Simulation summary

Zr$_{8}$Ga$_{2}$BC (P422) / MACE-MPA-0 (machine-learned potential) / mean atomic volume 18.2 Å3/atom
InGa$_{3}$Al$_{4}$N$_{2}$P$_{6}$ (Cm) / MACE-MPA-0 (machine-learned potential) / K$_{0}$ 83 GPa
ZnSe (zinc selenide) (Pmmn), (010)-oriented surface, 18.4-Å-thick slab / HSE06 / calculated direct band gap 2.517 eV; vs experiment: bulk ZnSe (F-43m): band gap 2.58 eV (298 K)
HfTe3 (P21/m), Na substituting for Hf, 1 in 8 / r2SCAN / density of states N(E) averaged over approximately E$_{F}$ ± 0.4 eV 0.339 states/eV per atom
La$_{2}$PbSnO$_{6}$ (R3), P replacing O (3-fold site), 1 out of 24 / PBEsol / energy of substitution 4.85 eV
Ru$_{2}$IrSi$_{3}$ (P4/mmm) / PET-OMAD-S (machine-learned potential) (remark: without LO-TO splitting) / top zone-centre optical mode 436 1/cm
Ti$_{2}$CoCu(110) surface (Fm$\bar{3}$m), 6.3-Å-thick slab / PBEsol / density of states N(E) averaged over approximately E$_{F}$ ± 0.2 eV 1.089 states/eV per atom
TaNi$_{3}$(0001) surface (P6$_{3}$/mmc), 8.5-Å-thick slab / TASK / density of states N(E) averaged over approximately E$_{F}$ ± 0.2 eV 0.614 states/eV per atom
Ca$_{2}$Mg$_{10}$AlGa$_{3}$ (C2) / HSE06 / density of states N(E) averaged over approximately E$_{F}$ ± 0.4 eV 0.315 states/eV per atom
SrIn2SnO6 (R3), Ga substituting for Sn, 1 in 4 / PBEsol / total magnetization of the cell 1 Bohr magnetons / maximum spin magnetic moment on a single atom 0.159 Bohr magnetons
ScCoPdAl(110) surface (F$\bar{4}$3m), 6.5-Å-thick slab / PBEsol / magnetic moment 0.01 Bohr magnetons per atom
Mg2CdZn2O5 (I-4m2), Li substituting for Cd, 1 in 5 / HSE06 / calculated widest gap in the density of states around E$_{F}$ 2.867 eV / calculated energy of the lowest unoccupied state relative to the highest occupied state 0.000 eV / maximum spin magnetic moment on a single atom 0.115 Bohr magnetons